Computed values

Ag2Au4Ga3 (Cmce) by r²SCAN → ρλ product along the least favorable axis 15.8 ×10⁻¹⁶ Ω m²
BaPt6Sb4 (I-42m, #121) by r²SCAN → ρλ product along the least favorable axis 25.4 ×10⁻¹⁶ Ω m²
AuCa4Pd (C2/c, #15) by r²SCAN → ρλ product along the least favorable axis 34.4 ×10⁻¹⁶ Ω m²
BaCuSb2Te4 (Cmcm, #63) by r2SCAN+rVV10 → ρλ product along the least favorable axis 477 ×10⁻¹⁶ Ω m²
Cu3Se2Te2Ti (Cmm2, #35) by r²SCAN → ρλ product along the least favorable axis 67.6 ×10⁻¹⁶ Ω m²
AlTe5Y6 (C2/m, #12) by r2SCAN+rVV10 → ρλ product along the least favorable axis 25.1 ×10⁻¹⁶ Ω m²
RuSi2Y (P21/m, #11) by r²SCAN → ρλ product along the least favorable axis 29.0 ×10⁻¹⁶ Ω m²
Al4Ir2LaNi (R-3m, #166) by r²SCAN → ρλ product along the least favorable axis 32.9 ×10⁻¹⁶ Ω m²
In2IrPd (P4/mmm, #123) by r²SCAN → ρλ product along the least favorable axis 18.8 ×10⁻¹⁶ Ω m²
Na6Au2Ga (R-3m) by r²SCAN → ρλ product along the least favorable axis 21.6 ×10⁻¹⁶ Ω m²
CoGa3Si2Y3 (P-62m, #189) by r²SCAN → ρλ product along the least favorable axis 36.2 ×10⁻¹⁶ Ω m²
Co3NiSb12 (R-3) by r²SCAN → ρλ product along the least favorable axis 63.6 ×10⁻¹⁶ Ω m², charge-current spin polarization Pj 64 %